Computed values

We ran HSE06+D3(BJ) on TiSnSSe3 in Cm and found that its theoretical band gap is 0.00 eV.

We ran rev-vdW-DF2 on 3R-GaSe and found that its mean electron mass is 0.10 electron masses. Experiment gives GaSe (phase not stated) an electron mass of 0.17 m_e (in the basal plane, direct-gap conduction band minimum).

We ran r2SCAN meta-GGA on La<sub>4</sub>PdO<sub>7</sub> in C2/m (remark: doubtful) and found that its mean electron mass is 0.48 electron masses.

We ran SOGGA on MgNi<sub>2</sub>Ga in Pm-3m and found that its energy of formation is -0.34 eV per atom.

We ran SevenNet-0 (machine-learned potential) on Sr2RuCoO6 in C2/m and found that its lowest optical phonon at the zone centre (negative if imaginary) is 54.99 cm⁻¹.

We ran r2SCAN+rVV10 on Pt<sub>5</sub>GaAs in P4/mmm (shear strain of +4.5% between the [100] and [001] directions) and found that its density of states within about 0.2 eV of the Fermi level is 0.171 states/eV per atom.

We ran r2SCAN meta-GGA on Y<sub>6</sub>IrS<sub>12</sub> in R-3 and found that its energy of formation is -1.81 eV per atom.

When IrAlO4 in I41md (at 10 GPa) is calculated with r2SCAN+rVV10, the theoretical band gap is 0.00 eV.